Simulation summary

SevenNet-l3i5 (machine-learned potential) gives a neutral Yb-on-Bi antisite in YbPdBi (F-43m) (24-atom cell, from the pure elements) a formation energy of 0.26 eV. HSE06 gives LaNi$_{2}$GeN(100) surface (Cmcm) (film 5.5 angstroms in thickness) a density of states within about 0.2 eV of the Fermi energy of 0.256 states/eV per atom. PBEsol predicts that MgHgTe$_{2}$ (Pmn2$_{1}$) has a calculated E$_{g}$ (direct) of 0.572 eV. PET-OMAD-S (machine-learned potential) gives ZrNb2WN4 (P3m1) an elastic tensor component C$_{44}$ of 169.4 GPa, a ν (Hill average) of 0.277, a polycrystalline longitudinal elastic wave velocity v$_{l}$ of 6.977 km s⁻¹, a polycrystalline shear wave velocity of 3.874 km s⁻¹ and a Θ$_{D}$ (elastic) of 584.7 K. PBEsol+DMFT predicts that a neutral Cu vacancy in CrPt$_{6}$Cu (Fm$\bar{3}$m) (simulation box of 32 atoms) has a highest long-lived on-site d-electron moment in the paramagnetic (PM) phase of 3.702 μB and a largest instantaneous d-electron local moment of 3.904 μB. r2SCAN+rVV10 gives the (10-10) surface of ZrGe2O6 (P-31m) (12.7 Å film) an ionisation energy of 7.47 eV. MS1 gives a Ru substitutional on Al in PdAl$_{2}$ (Fm$\bar{3}$m) (1-in-32 replacement) (remark: doubtful: it includes the strain energy of another functional's geometry) a ΔE$_{sub}$ of 2.30 eV. HSE12s gives Sc$_{2}$HfIn$_{3}$(110) surface (P4/mmm) (film 8.9 angstroms in thickness) (remark: doubtful: it includes the strain energy of another functional's geometry) a surface energy γ of 1.13 J/m2. PBEsol predicts that a Hf substitutional on Ca in cubic calcium fluoride (1-in-8 replacement) has a total spin moment per cell of 1.926 μB. r2SCAN gives neutral antisite Cu on the Sb sublattice in EuCuSb (P6$_{3}$/mmc) (simulation box of 24 atoms) (remark: doubtful: the average over energy may be far from the value at the Fermi level itself, and can even change the other way) a density of states within about 0.4 eV of the Fermi energy of 1.938 states/eV per atom and a spin polarisation of the electronic states near the Fermi level of 93.18 %. r2SCAN+D3(BJ) predicts that BaPt$_{2}$As (Fddd) has a density of states within about 0.4 eV of the Fermi energy of 0.343 states/eV per atom. HSE06 gives Sr$_{6}$ZrO$_{8}$ (Fm$\bar{3}$m) a calculated max. energy gap near E$_{F}$ of 5.272 eV and a calculated gap between the highest occupied and lowest unoccupied levels of 5.272 eV.